{"compound": "WSi15C16", "space_group": "I-43m", "method": "r2SCANh", "ρ [g/cm³]": 3.93, "energy relative to competing phases [meV atom⁻¹]": 134}